Calculated properties

With PET-OMat-S (machine-learned potential), we obtain for In3Ga3As4PSb (space group Pm) a bulk modulus K of 52 GPa.